DFT results

Formula; Theory; Remark; Result; experimental value
InGaN2 (100) [Pmc2_1] [wurtzite (11-20)]/AlNbO4 (001) [C2/m] junction; r²SCAN+rVV10; -; "work of separation 0.938 J/m²; shortest distance across 1.98 Å; interface dipole -0.434 eV"; -
R-3m CdCl2(0001) on Fd-3m Ge(111); r²SCAN+rVV10; -; "work of separation 0.324 J/m²; shortest distance across 3.64 Å; interface dipole -0.125 eV"; -
BaO (100) [Fm-3m]/ZnSb (100) [Pbca] junction; r²SCAN+rVV10; -; "work of separation 0.420 J/m²; shortest distance across 2.15 Å; interface dipole -2.08 eV"; -
Pd (001) in contact with β-gallia-structured Al2O3 (100); r²SCAN+rVV10; this method failed a lab check: a work of adhesion's change between two substrates; "work of separation 0.860 J/m²; work of adhesion (at most twice the metal's surface energy) 0.865 J/m²; contact angle 126 degrees"; Pd on Al2O3 (α): work of adhesion 1.52 J/m² ((0001) face, liquid metal, in vacuum, sessile drop contact angle)
P63/mmc Ti(0001) on P-3m1 Ba5Nb4O15(0001); r²SCAN+rVV10; this method failed a lab check: work of separation; work of separation 2.24 J/m²; -
InAs (110) [F-43m]/Bi2Sn2O7 (110) [Fd-3m] junction; r²SCAN+rVV10; -; "work of separation 0.391 J/m²; shortest distance across 1.84 Å; interface dipole -0.557 eV"; -
Sb (0001) in contact with HfN (001); r²SCAN+rVV10; -; "work of separation 1.23 J/m²; work of adhesion (at most twice the metal's surface energy) 0.601 J/m²; contact angle 0 degrees; spacing 2.81 Å"; -
Au (111) [Fm-3m]/WC (11-20) [P-6m2] junction; r²SCAN+rVV10; -; "work of separation 3.08 J/m²; shortest distance across 2.14 Å; contact potential 0.461 eV"; -
W (100) [Im-3m]/ZrSiO4 (110) [I4_1/amd] junction, lattice match 2; r²SCAN+rVV10; this method failed a lab check: work of separation; work of separation 1.73 J/m²; -
BaSrTi2O6 (100) [I4mm] [perovskite (110)]/SiGe (110) [F-43m] junction; r²SCAN+rVV10; -; "work of separation 1.44 J/m²; shortest distance across 1.68 Å; interface dipole -1.29 eV"; -
BaO (100) [Fm-3m]/CaSnO3 (010) [Pnma] junction; r²SCAN+rVV10; -; "work of separation 2.79 J/m²; shortest distance across 2.12 Å; interface dipole -2.76 eV"; -
MgB7 (011) [Imma]/CdSe (110) [F-43m] junction; r²SCAN+rVV10; -; "work of separation 1.41 J/m²; shortest distance across 2.11 Å; interface dipole 0.940 eV"; -